[r2SCAN+rVV10] bare Ru(0001) surface, reaction [C2H3O2]* + MoO2Cl2 → Cl* + [C2H3O2]MoO2Cl* at a full inhibitor layer of acetic acid (bound by AcOH → C2H3O2* + ½ H2; 7.6 per nm²), 1.57 nm² cell (remark: not checked against measurements; a lower path may exist; an unconfirmed saddle): ΔE_TS (vs. separated reactants) = 0.80 eV
[HSE06-D3(BJ)//r2SCAN+rVV10] amorphous SiO2 with 4.1 OH per nm², reaction MoOF4 → MoOF3* + F* at a full inhibitor layer of (dimethylamino)trimethylsilane (bound by SiMe3(NMe2) + H* → SiC3H9* + C2H7N; 2.8 per nm²), less one molecule per cell,, 1.45 nm² cell (remark: not checked against measurements; an unconfirmed saddle; one patch of a glass that a learned potential made; the slab has a lower form): ΔE_TS (vs. separated reactants) = 0.12 eV, activation energy from the adsorbed state = 0.91 eV, inhibitor-induced shift in transition-state energy (inhibited minus uninhibited surface, each at its best site) = 0.28 eV
[HSE06-D3(BJ)//r2SCAN+rVV10] OH-terminated amorphous Al₂O₃ (7.2 OH nm⁻²), reaction O-H* + Mo(NtBu)2(NMe2)2 → O-Mo(NtBu)2(NMe2)* + HNMe2 (Mo(NtBu)2(NMe2)2 = bis(tert-butylimido)bis(dimethylamido)molybdenum) at a full inhibitor layer of ethanol (bound by EtOH + OH* → C2H5O* + H2O; 5.4 per nm²), less one molecule per cell,, 1.11 nm² cell (remark: not checked against measurements; one patch of a glass that a learned potential made; the slab has a lower form; the top may be a constrained point on the way into the layer): ΔE_TS (vs. separated reactants) = 1.33 eV, inhibitor-induced shift in transition-state energy (inhibited minus uninhibited surface, each at its best site) = 2.54 eV
[optB88-vdW//r2SCAN+rVV10] amorphous HfO2 with 6.7 OH per nm², reaction MoO2Cl2 → MoO2Cl* + Cl* at a full inhibitor layer of acetylacetone (enol) (bound by Hacac + OH* → C5H7O2* + H2O; 3.3 per nm²), less one molecule per cell,, 1.19 nm² cell (remark: not checked against measurements; from a constrained structure, not a true saddle; one patch of a glass that a learned potential made; the top may be a constrained point on the way into the layer): ΔE_TS (vs. separated reactants) = 0.04 eV, inhibitor-induced shift in transition-state energy (inhibited minus uninhibited surface, each at its best site) = 1.55 eV
[optB88-vdW//r2SCAN+rVV10] amorphous Si3N4 with 4.3 NH2 and 4.3 NH per nm², reaction Ru(tmm)(CO)3 → Ru(tmm)(CO)2* + CO (Ru(tmm)(CO)3 = tricarbonyl(trimethylenemethane)ruthenium) at a full inhibitor layer of benzotriazole (bound by benzotriazole + NH2* → C6H4N3* + NH3; 3.4 per nm²), less one molecule per cell,, 1.16 nm² cell (remark: not checked against measurements; an unconfirmed saddle; its edge-sharing tetrahedra may be unusually reactive; one patch of a glass that a learned potential made; the slab has a lower form): ΔE_TS (vs. separated reactants) = 0.80 eV, activation energy from the adsorbed state = 1.74 eV, inhibitor-induced shift in transition-state energy (inhibited minus uninhibited surface, each at its best site) = 0.10 eV
[r2SCAN+rVV10] bare W(110) surface, reaction Mo(NtBu)2(NMe2)2 → Mo(NtBu)(NMe2)2* + NtBu* (Mo(NtBu)2(NMe2)2 = bis(tert-butylimido)bis(dimethylamido)molybdenum) at a full inhibitor layer of 3-hexyne (bound by hexyne → C6H9* + ½ H2; 3.4 per nm²), less one molecule per cell,, 1.48 nm² cell (remark: not checked against measurements; from a constrained structure, not a true saddle): ΔE_TS (vs. separated reactants) = 4.16 eV, activation energy from the adsorbed state = 5.10 eV, inhibitor-induced shift in transition-state energy (inhibited minus uninhibited surface, each at its best site) = 9.34 eV
[rev-vdW-DF2//r2SCAN+rVV10] bare Cu(111) surface, reaction [C5H7O2]* + Ru(tmm)(CO)3 → [C5H7O2]Ru(tmm)(CO)2* + CO (Ru(tmm)(CO)3 = tricarbonyl(trimethylenemethane)ruthenium) at a full inhibitor layer of acetylacetone (enol) (bound by Hacac → C5H7O2* + ½ H2; 2.7 per nm²), 1.48 nm² cell (remark: not checked against measurements; from a constrained structure, not a true saddle): ΔE_TS (vs. separated reactants) = 1.75 eV, activation energy from the adsorbed state = 2.06 eV